DFT results

KPb4V3O12 [P-3], (11-20)-oriented surface by r²SCAN → surface energy per unit area 0.39 J/m²
Be2InSi2N5 [C2], (110)-oriented surface by r²SCAN (remark: may be polar) → surface energy per unit area 2.49 J/m²
Ni2PtGa3 [P6/mmm], (0001)-oriented surface, spin-restricted by r²SCAN → surface energy per unit area 1.41 J/m²
CaAlSiBO6 [C2], (001)-oriented surface by r²SCAN (remark: perhaps lowered by a distortion) → surface energy per unit area 1.63 J/m²
Sc7Ga(AsO4)8 [I-42m], (110) surface by r²SCAN → surface energy per unit area 0.65 J/m²
CuHf2BTe2 [P3m1], (01-11)-oriented surface by r²SCAN → surface energy per unit area 0.64 J/m²
SnS2 [Pnma], (100) surface by r²SCAN+rVV10 (remark: may be polar) → surface energy per unit area 0.60 J/m²
NiCuZn2 [P4/mmm], (111)-oriented surface, spin-restricted by r²SCAN → surface energy per unit area 1.39 J/m²
Sc3Ni6Al2 [Im-3m], (310)-oriented surface, spin-restricted by r²SCAN → surface energy per unit area 2.06 J/m²
Be6BCl3F12 [R-3m], (10-14)-oriented surface by r²SCAN → surface energy per unit area 0.35 J/m²
La7Ti8Sb8AsO48 [P1], (001) surface by r²SCAN → surface energy per unit area 0.94 J/m²
In2Si4O9 [P63/m], (11-20)-oriented surface by r²SCAN (remark: may be polar) → surface energy per unit area 1.00 J/m²
Cu2HgSnSe2S2 [C2], (110)-oriented surface by r²SCAN → surface energy per unit area 0.40 J/m²
Sc15VRu8OsPt7 [R3m], (11-20)-oriented surface by r²SCAN → surface energy per unit area 1.96 J/m²
K2Pt8Ge [Amm2], (011)-oriented surface by GGA-PBEsol → surface energy per unit area 1.19 J/m²
FeIrSi [Pnma], (100)-oriented surface by r²SCAN → surface energy per unit area 1.98 J/m²
La2W3O12 [C2/c], (110)-oriented surface by r²SCAN (remark: perhaps lowered by a distortion) → surface energy per unit area 0.55 J/m²
MnGe2O6 [P42/mnm], (210) surface by r²SCAN+U (remark: may be polar) → surface energy per unit area 1.36 J/m²
TaNi2Ru [P4/mmm], (100)-oriented surface by r²SCAN → surface energy per unit area 2.96 J/m²
Nb2MoCN2 [Amm2], (001)-oriented surface by r²SCAN → surface energy per unit area 3.11 J/m²
KCuPtS3 [Cmcm], (021)-oriented surface by r²SCAN → surface energy per unit area 0.33 J/m²
PdHf11O24 [P1], (201) surface by r²SCAN (remark: may be polar) → surface energy per unit area 1.45 J/m²
YCuI4 [P4/nbm], (201)-oriented surface by r²SCAN+D4 → surface energy per unit area 0.14 J/m²
LiTiTa3N5 [C2/m], (100) surface by r²SCAN → surface energy per unit area 2.26 J/m²
Mg6TiO8 [C2], (10-1) surface by r²SCAN → surface energy per unit area 1.04 J/m²
B4AsP3 [Pmn21], (210)-oriented surface by r²SCAN+rVV10 → surface energy per unit area 1.69 J/m²
Rb2PbTe2 [Ibam], (010)-oriented surface by r²SCAN → surface energy per unit area 0.14 J/m²
HfNb4C3NH [Cm], (010) surface by r²SCAN → surface energy per unit area 1.79 J/m²
Tl2TiF6 [P-3m1], (20-21)-oriented surface by r²SCAN+U+rVV10 → surface energy per unit area 0.30 J/m²
IrSb [P63/mmc], (21-30) surface by r²SCAN → surface energy per unit area 1.10 J/m²
ScHfCN [P4/nmm], (110)-oriented surface by r²SCAN → surface energy per unit area 1.64 J/m²
Pd4SnSb3 [Imm2], (001)-oriented surface by r²SCAN → surface energy per unit area 0.83 J/m²